Simulation summary

Within HSE06 on r2SCAN+rVV10 geometries, rock salt GaN with Lu on 50% of the cation sites (stress-free, one quasi-random Ga24Lu24N48 cell) (remark: the same calculation in r2SCAN+rVV10 missed its lab check) is found to have an energy relative to the wurtzite phase of 286.6 meV per formula unit. An O atom (bonded to 1 Ga and 2 Zn; 3.65 Å from the defect) at interstitial H (charge -1; as H on metal; nearest metals Ga at 1.6 Å, Zn at 2.4 Å, Ga at 3.0 Å, Ga at 3.2 Å and Zn at 3.3 Å) in amorphous ternary oxide containing gallium and zinc in a mole ratio of 1 to 1 was studied in r²SCAN (remark: such values missed their lab check; a learned potential made the glass; usually not the lowest form at this charge), where its quadrupole coupling C_Q of ¹⁷O equals 5.11 MHz and its field-gradient asymmetry η equals 0.20. tBuCOOH adsorbed on amorphous HfO2 with 6.7 OH per nm² (coverage 0.84 per nm², reacted: split into C5H9O2 (on Hf) and H (on O), 1 O-H bond opened) was studied in HSE06-D3//r2SCAN+rVV10 (remark: not checked against measurements; one small patch, and a learned potential made the glass; other products may be lower), where its reactive adsorption energy from the gas (negative if exothermic) equals -1.72 eV. Within GGA-PBEsol, dual cation-doped m-Hf₀.₅Zr₀.₅O₂ (P21/c) with La on 3.12% and Al on 3.12% of cation sites and charge-compensating vacancies on 1.56% of O sites (stress-free, one quasi-random Hf15Zr15LaAlO63 cell) (remark: not checked against measurements) is found to have an energy relative to the polar Pca21 phase of -38.5 meV per formula unit. Within HSE06 + Boltzmann transport with a constant mean free path, NbPdSi (space group No. 62) (r2SCAN structure, axes b < a < c) (remark: not checked against measurements) is found to have a transverse orbital magnetoresistance Δρ/ρ (averaged over three axes, with field times mean free path at 100 T nm) of 2.6 %, a transverse orbital magnetoresistance Δρ/ρ (averaged over three axes, with field times mean free path at 1000 T nm) of 65 %, a longitudinal orbital magnetoresistance Δρ/ρ (averaged over three axes, with field times mean free path at 100 T nm) of 1.8 % and a longitudinal orbital magnetoresistance Δρ/ρ (averaged over three axes, with field times mean free path at 1000 T nm) of 31 %. Within harmonic transition-state theory on r2SCAN+rVV10//rev-vdW-DF2, the reaction AlCpI2* → AlI2* + (Cp)* on Al/Co-terminated CoAl(110) (remark: the same calculation in rev-vdW-DF2 missed its lab check on barriers; a bond is so stretched that an adsorbate may be little more than its pieces; the energy of spin polarization is rev-vdW-DF2's; the barrier may be far too high, as the path may not begin at the reactant's lowest pose; only an estimate, as no saddle converged; the slab's lower magnetic state isn't used) is found to have a log10 of the backward rate constant in s⁻¹ (300 °C, per site at unit coverages) of 8.9. surface-bound CCHCHCHCC on aluminum-terminated RuAl(100) was studied in rev-vdW-DF2 (remark: this method missed its lab check), where its formation energy (against CH4(g) and H2(g)) equals 8.76 eV. Within PBE0-D3(BJ)//ωB97X-D3(BJ), the gas-phase dissociative ionization e⁻ + Rh(CO)(PMe3) → Rh(CO)⁺ + PMe3 + 2 e⁻ (remark: not checked against measurements) is found to have a thermochemical threshold energy at 0 K of 9.66 eV. D022 niobium trialuminide (averaged over orientations, single crystal with fully diffuse surfaces, D022 structure) was studied in RPBE + a Boltzmann size-effect model (remark: not checked against measurements; its bulk resistivity comes from a calculation that missed its lab check), where its square-wire resistivity at 295 K (5 nm wide) equals 186 μΩ cm, its square-wire resistivity at 295 K (10 nm wide) equals 109 μΩ cm, its square-wire resistivity at 295 K (20 nm wide) equals 68.6 μΩ cm and its square-wire resistivity at 295 K (50 nm wide) equals 42.9 μΩ cm. the reaction cyclo[CH(SiH3)CHCHCHCH]* → cyclo[CH(SiH2)CHCHCHCH]* + H* on Si-terminated C49-TiSi2(021) (axes a < c < b) was studied in RPBE//rev-vdW-DF2 (remark: not checked against measurements), where its reaction energy (each species adsorbed separately) equals -0.08 eV. An O atom (bonded to 1 Ti at 1.95 Å and 2 Hf at 2.13 to 2.17 Å; 1.6 Å from the defect's centre; 1.9 Å into the monoclinic HfO2(010) from the electrode's outer plane) at an O vacancy (2.1 Å into the monoclinic HfO2(010) from the electrode's outer plane) in a stack of MIM structure with a monoclinic HfO₂(010) dielectric, TiN(001) electrodes and 7.5 × 10¹⁴ cm⁻² of excess O was studied in r2SCAN ΔSCF (remark: atoms' shifts narrowly missed their lab check; one small model of the interface; includes a wider rearrangement of the stack; the oxide's binding energies are probably too high), where its core-level O 1s binding energy (from the Fermi level, calibrated to one measured line) equals 530.54 eV. [HfCl(OH)₃(H₂O)₂] in water (distorted octahedral, singlet) was studied in ωB97M-V/SMD//B3LYP-D4 with no outer waters, where its Wiberg bond order from Hf to Cl equals 0.62, its lowest Wiberg bond order from Hf to hydroxide equals 0.81, its highest Wiberg bond order from Hf to hydroxide equals 0.88 and its Wiberg bond order from Hf to water equals 0.30. Within PBEsol ΔSCF on r2SCAN+rVV10 geometries, a C atom (bonded to 3 H and In; one of 3 alike) of intact adsorbed InMe3 on α-quartz SiO₂(0001) with a geminal silanol surface concentration of 9.7 × 10¹⁴ cm⁻² (coverage 0.70 per nm²) (remark: its lab check passed, but had no case like this) is found to have a core-level C 1s binding energy (from the vacuum level of the adsorbate-free surface, calibrated to one measured line) of 288.70 eV. Within PBEsol (partly with r2SCAN force constants) + T-matrix and Boltzmann transport, a Li substitutional on Ga (Li_Ga) in β-gallia (space group No. 12) (tetrahedral Ga site, charge -2, no free-carrier scattering, 1e20 defects/cm³, 300 K, relaxation-time approximation) (remark: the same calculation in r2SCAN missed its lab check on dopants that give free carriers; the defect's scattering is probably a little low; the change in the bonds probably reaches beyond the atoms calculated) is found to have a phonon frequency (below which 50% of the heat is carried) of 2.1 THz and a phonon mean free path (below which 50% of the heat is carried) of 77 nm. Within GGA-PBEsol, a 180° domain wall of (100) orientation in Hf₀.₅Zr₀.₅O₂ in its polar orthorhombic Pca2_1 structure (with the tetragonal pattern kept and the polar layers in register, cations ordered in planes that alternate along c, at +2% biaxial strain across the polar axis) (remark: not checked against measurements) is found to have a wall energy of 176.2 mJ/m², a barrier for the whole wall to move one step (with oxygen staying in its cation tetrahedron) of 111.6 mJ/m² and a change in polarization across the wall (with oxygen staying in its cation tetrahedron) of 93.8 μC/cm². An O atom (bonded to 3 Ga; 3.33 Å from the defect) at interstitial H (charge +1; as a hydroxyl; nearest metals Ga at 2.3 Å, Ga at 2.4 Å, Ga at 2.5 Å, Ga at 2.8 Å and Ga at 3.4 Å) in amorphous ternary oxide containing indium and gallium in a mole ratio of 1 to 5 was studied in r²SCAN (remark: not checked against measurements; a learned potential made the glass; includes a lasting rearrangement of the glass; without the cell's charged background, about 0.2 eV higher per unit of positive charge; with the core hole its sign may differ), where its initial-state O 1s binding-energy shift (relative to its element's mean in the defect-free film) equals -0.31 eV and its initial-state O 1s binding-energy shift (relative to the same atom without the defect) equals 0.19 eV. Within r2SCAN+rVV10, an Au(100) substrate with a pseudomorphic Zn coating (2 monolayers) is found to have a work function of 3.99 eV, a shortest distance from the first layer to substrate Au of 2.70 Å, a Bader charge per atom of the first layer of 0.30 e and a magnitude of the top layer's Hirshfeld spin moment per atom of 0.00 μB. O_i in a melt-quenched a-InGaZnO₄ model, dT/dt = -3 K/ps during the quench (at a site where it rests at charge 0 as a peroxide ion, with O bonded to Ga at 2.06 Å, In at 2.37 Å, In at 2.44 Å, and O bonded to Ga at 1.86 Å, In at 2.44 Å) was studied in HISS (remark: a learned potential made the glass; not checked against measurements, and a related check on crystals missed; one site in one model; includes a lasting rearrangement of the glass), where its transition level below conduction band (0/-2) equals 1.29 eV and its transition level above valence band (0/-2) equals 2.21 eV. the CH₃NH₂/Mo(111) adsorption system was studied in detailed balance with unit sticking on r2SCAN+rVV10//rev-vdW-DF2 (remark: the same calculation in rev-vdW-DF2 missed its lab check on binding energies), where its log10 of the desorption rate constant in s⁻¹ (200 °C) equals 2.1, its log10 of the desorption rate constant in s⁻¹ (300 °C) equals 4.5 and its log10 of the desorption rate constant in s⁻¹ (400 °C) equals 6.1. Within B2GP-PLYP-D3(BJ)//ωB97X-D3(BJ), gaseous Ni(CO)2 (name: dicarbonylnickel) (remark: not checked against measurements; the double hybrid and the other functionals disagree; spin-contaminated) is found to have a vertical electron affinity of -1.47 eV, an adiabatic electron affinity of -1.30 eV and an anion vertical detachment energy of -1.10 eV. Within ωB97M-V//ωB97X-D3(BJ), the gas-phase dissociation Me2C=CH2⁺ → CH3C(CH2)2⁺ + H (parent molecule: isobutene) (remark: not checked against measurements) is found to have a dissociation energy at 0 K of 2.64 eV. An O atom (neighbours Ga at 1.81 Å (which has 4 O), Zn at 1.91 Å (4 O), Zn at 1.93 Å (4 O); 2.6 Å from the defect) at interstitial H (charge -1; as H on metal; nearest metals Zn at 1.6 Å, Zn at 1.8 Å, Zn at 2.8 Å, Zn at 3.2 Å and Ga at 3.3 Å) in amorphous ternary oxide containing gallium and zinc in a mole ratio of 1 to 2 was studied in LAK ΔSCF on r2SCAN geometries (remark: not checked against measurements; a learned potential made the glass; usually not the lowest form at this charge; includes a lasting rearrangement of the glass; without the cell's charged background, about 0.2 eV higher per unit of positive charge), where its core-level O 1s binding-energy shift (relative to its element's mean in the defect-free film) equals 0.13 eV. Within r2SCAN+rVV10//rev-vdW-DF2, CH* on Co/Si-terminated CoSi₂(110) (remark: the same calculation in rev-vdW-DF2 missed its lab check) is found to have a formation energy (against CH4(g) and H2(g)) of 0.97 eV. An In atom (bonded to 5 O at 2.03 to 2.25 Å) in amorphous multicomponent oxide with In, Ga and Zn cations in a mole ratio of 4:2:3 (defect-free, quenched sample 6) was studied in HSE06 on r2SCAN geometries (remark: such values missed their lab check, which had only other elements; a learned potential made the glass), where its quadrupole coupling C_Q of ¹¹⁵In equals -232 MHz.